At the TM level, a 2D sheet of BiBr6Rh [No. 5] (1-layer-thick film) shows a m_e* of 3.19 m_e.
According to DFT (PBEsol), SrCo2Sb2 [I4/mmm] has a heat of formation of -0.38 eV atom⁻¹.